1. CH$_{3}$CH$_{2}$OH* dissociation into CH$_{3}$CHOH* + H* on the Ir(111) surface at an acac coverage of 3.1 nm⁻², 1.61 nm² cell, acac: acetylacetonate: rev-vdW-DF2 (remark: this method missed its lab check on clean surfaces' barriers; the layer has a lower arrangement that the search missed; the search may have missed a lower arrangement of the layer) intrinsic activation energy of the surface step, from the adsorbed reactant 0.91 eV, apparent activation energy relative to the gas-phase reactant 0.42 eV
2. loss of one O atom from adsorbed CHCCHO to the Rh(100) surface, leaving CHCCH* and O*: r2SCAN+rVV10//rev-vdW-DF2 (remark: the same calculation in rev-vdW-DF2 missed its lab check) intrinsic activation energy of the surface step, from the adsorbed reactant 1.24 eV, apparent activation energy relative to the gas-phase reactant -3.34 eV
3. reaction Ru(PhEt)(chd)* → Ru(chd)* + PhEt* on Ru(10-15) precovered with 5.9 O per nm², 1.69 nm² cell, PhEt: ethylbenzene, chd: 1,3-cyclohexadiene: RPBE//rev-vdW-DF2 (remark: a bond is so stretched that an adsorbate may be little more than its pieces; the layer rearranges into a higher form than its reference, and a lower one may exist; the search may have missed a lower arrangement of the layer; the reactant is unbound in this method, so this means little; the top lies below the separated reactants or products) intrinsic activation energy of the surface step, from the adsorbed reactant -0.34 eV